Calculated properties

SrTl2O2 [R-3m]
functional: SevenNet-0+D3(BJ) (machine-learned potential)
shear modulus (VRH average): 11.94 GPa
Hill-averaged Young's modulus: 32.32 GPa
Poisson's ratio (Voigt–Reuss–Hill average): 0.353

Ga7AlP4As4 [P3m1]
functional: GFN1-xTB (tight binding)
shear modulus (VRH average): 33.80 GPa
Hill-averaged Young's modulus: 86.16 GPa
second-order elastic constant C11: 113.0 GPa
second-order elastic constant C12: 45.21 GPa
second-order elastic constant C13: 30.68 GPa
second-order elastic constant C33: 134.0 GPa

LiTaCoAl [F-43m]
functional: PET-OMat-S (machine-learned potential)
shear modulus (VRH average): 93.75 GPa
Hill-averaged Young's modulus: 233.0 GPa
second-order elastic constant C11: 257.5 GPa
second-order elastic constant C12: 97.60 GPa
second-order elastic constant C44: 104.3 GPa
Poisson's ratio (Voigt–Reuss–Hill average): 0.243

Fe3Co3Ni2 [Fmmm]
functional: MACE-MPA-0 (machine-learned potential)
shear modulus (VRH average): 68.59 GPa
Hill-averaged Young's modulus: 181.1 GPa
Poisson's ratio (Voigt–Reuss–Hill average): 0.320
longitudinal sound velocity v_l (polycrystalline): 5.541 km s⁻¹
polycrystalline transverse sound velocity: 2.852 km s⁻¹
θ_D from elastic constants: 422.9 K

Sr2NiGe [R3m]
functional: MACE-MPA-0 (machine-learned potential)
shear modulus (VRH average): 12.67 GPa
Hill-averaged Young's modulus: 33.17 GPa
second-order elastic constant C11: 62.36 GPa
second-order elastic constant C12: 19.18 GPa
second-order elastic constant C13: 15.31 GPa
second-order elastic constant C33: 42.02 GPa

CaPd2Zn2 [I4/mmm]
functional: PET-OMat-S (machine-learned potential)
shear modulus (VRH average): 22.49 GPa
Hill-averaged Young's modulus: 61.22 GPa
second-order elastic constant C11: 92.90 GPa
second-order elastic constant C12: 45.98 GPa
second-order elastic constant C13: 72.73 GPa
second-order elastic constant C33: 126.8 GPa

Cd2Hg4Zn6Te9Se3 [Fmm2]
functional: Stillinger-Weber (force field)
shear modulus (VRH average): 20.08 GPa
Hill-averaged Young's modulus: 53.34 GPa
highest zone-center phonon frequency of the computed cell: 298.1 cm-1
mixing enthalpy with respect to Pmm2 CdHg2Zn3Se6 and Pmm2 CdHg2Zn3Te6: 7.780 meV per atom
Poisson's ratio (Voigt–Reuss–Hill average): 0.328
longitudinal sound velocity v_l (polycrystalline): 3.448 km s⁻¹

VRh5 [Cmmm]
functional: SevenNet-l3i5 (machine-learned potential)
shear modulus (VRH average): 88.92 GPa
Hill-averaged Young's modulus: 238.9 GPa
Poisson's ratio (Voigt–Reuss–Hill average): 0.344
longitudinal sound velocity v_l (polycrystalline): 5.800 km s⁻¹
polycrystalline transverse sound velocity: 2.831 km s⁻¹
θ_D from elastic constants: 391.9 K

InAl2C [P6_3/mmc]
functional: PET-OMAD-S (machine-learned potential)
shear modulus (VRH average): 37.30 GPa
Hill-averaged Young's modulus: 100.0 GPa
second-order elastic constant C11: 230.9 GPa
second-order elastic constant C12: 91.74 GPa
second-order elastic constant C13: 14.79 GPa
second-order elastic constant C33: 245.9 GPa

Nb5Au [P-1]
functional: SevenNet-0 (machine-learned potential)
remark: doubtful: it relaxed to a cell whose proportions differ from the given one's by over 8%
shear modulus (VRH average): 15.29 GPa
Hill-averaged Young's modulus: 44.55 GPa
Poisson's ratio (Voigt–Reuss–Hill average): 0.457
longitudinal sound velocity v_l (polycrystalline): 4.396 km s⁻¹
polycrystalline transverse sound velocity: 1.237 km s⁻¹
θ_D from elastic constants: 159.3 K

Mn4Fe4Co [I4/mmm]
functional: MEAM (force field)
shear modulus (VRH average): 62.77 GPa
Hill-averaged Young's modulus: 166.6 GPa
second-order elastic constant C11: 209.3 GPa
second-order elastic constant C12: 134.0 GPa
second-order elastic constant C13: 141.3 GPa
second-order elastic constant C33: 196.2 GPa

CuAlSeTe [I2_12_12_1]
functional: PET-OMat-S (machine-learned potential)
shear modulus (VRH average): 24.70 GPa
Hill-averaged Young's modulus: 64.47 GPa
Poisson's ratio (Voigt–Reuss–Hill average): 0.305
longitudinal sound velocity v_l (polycrystalline): 4.228 km s⁻¹
polycrystalline transverse sound velocity: 2.239 km s⁻¹
θ_D from elastic constants: 254.7 K

NbAu2 [Cmcm]
functional: PET-MAD-S 1.6 (machine-learned potential)
shear modulus (VRH average): 58.47 GPa
Hill-averaged Young's modulus: 156.4 GPa
Poisson's ratio (Voigt–Reuss–Hill average): 0.338
longitudinal sound velocity v_l (polycrystalline): 3.929 km s⁻¹
polycrystalline transverse sound velocity: 1.945 km s⁻¹
θ_D from elastic constants: 250.7 K

FeCoPt4Ni4 [P4mm]
functional: PET-OMat-S (machine-learned potential)
shear modulus (VRH average): 80.79 GPa
Hill-averaged Young's modulus: 212.9 GPa
second-order elastic constant C11: 326.7 GPa
second-order elastic constant C12: 107.4 GPa
second-order elastic constant C13: 161.0 GPa
second-order elastic constant C33: 239.7 GPa

Fe5Pt3PdNi [P4mm]
functional: EAM (force field)
shear modulus (VRH average): 50.69 GPa
Hill-averaged Young's modulus: 139.3 GPa
second-order elastic constant C11: 281.0 GPa
second-order elastic constant C12: 128.6 GPa
second-order elastic constant C13: 174.6 GPa
second-order elastic constant C33: 181.5 GPa

Pb2SnSTe2 [P-3m1]
functional: SevenNet-l3i5 (machine-learned potential)
shear modulus (VRH average): 20.90 GPa
Hill-averaged Young's modulus: 53.64 GPa
second-order elastic constant C11: 66.87 GPa
second-order elastic constant C12: 24.16 GPa
second-order elastic constant C13: 32.57 GPa
second-order elastic constant C33: 59.20 GPa